First-principles data

GGA-PBEsol gives Mn<sub>2</sub>Fe<sub>3</sub> (Fmmm) (12 GPa) a maximum first-shell bond length around manganese of 2.387 Å and a volume change of -4.402 %.
GGA-PBEsol gives Ti<sub>7</sub>MnGe<sub>4</sub> (C2/m) ((001)-plane biaxial strain: +0.8%) a maximum first-shell bond length around manganese of 2.560 Å and an out-of-plane strain normal to (001) of -0.373 %.
GGA-PBEsol predicts that MnHgCl<sub>2</sub> (C2/m) has a maximum first-shell bond length around manganese of 2.496 Å.